Dy₃CdO₂B₂H₈Br₄F [P3] was studied in r²SCAN+rVV10, where its smallest energy separation to the next band among states near the valence band maximum equals 0.00 eV, its effective hole mass mh* along the direction of smallest mass equals 1.82 m0, its energy separation between the VBM and the opposite-spin valence band edge equals 0.00 eV and its splitting between the top two valence bands at the VBM equals 0.00 eV.
Ti₆BiPb₁₇O₃₆ [Cm] was studied in r²SCAN+rVV10, where its smallest energy separation to the next band among states near the valence band maximum equals 0.03 eV and its energy separation between the VBM and the opposite-spin valence band edge equals 0.00 eV.
KBiTiO4 [P21/c] was studied in r²SCAN+rVV10, where its smallest energy separation to the next band among states near the valence band maximum equals 0.00 eV, its effective hole mass mh* along the direction of smallest mass equals 2.09 m0, its energy separation between the VBM and the opposite-spin valence band edge equals 0.00 eV and its splitting between the top two valence bands at the VBM equals 0.00 eV.
LiNbO3-type MgGeO₃ was studied in r²SCAN+rVV10, where its smallest energy separation to the next band among states near the valence band maximum equals 0.01 eV, its effective hole mass mh* along the direction of smallest mass equals 2.06 m0, its mh* along the heaviest direction equals 3.02 m0, its energy separation between the VBM and the opposite-spin valence band edge equals 0.00 eV and its splitting between the top two valence bands at the VBM equals 0.15 eV.
NbCuO₃ [C2/m] was studied in r²SCAN+rVV10, where its smallest energy separation to the next band among states near the valence band maximum equals 0.00 eV, its effective hole mass mh* along the direction of smallest mass equals 9.57 m0, its mh* along the heaviest direction equals 29.72 m0, its energy separation between the VBM and the opposite-spin valence band edge equals 0.00 eV and its splitting between the top two valence bands at the VBM equals 0.32 eV.
Within r²SCAN+rVV10, TiHf₂GeO₈ [I-4] is found to have a smallest energy separation to the next band among states near the valence band maximum of 0.00 eV, an effective hole mass mh* along the direction of smallest mass of 2.19 m0, a mh* along the heaviest direction of 4.70 m0, an energy separation between the VBM and the opposite-spin valence band edge of 0.00 eV and a splitting between the top two valence bands at the VBM of 0.00 eV.
Within r²SCAN+rVV10, LiMg₁₀O₁₀HF₂ [R-3m] is found to have a smallest energy separation to the next band among states near the valence band maximum of 0.00 eV, an effective hole mass mh* along the direction of smallest mass of 3.19 m0, an energy separation between the VBM and the opposite-spin valence band edge of 0.00 eV and a splitting between the top two valence bands at the VBM of 0.00 eV.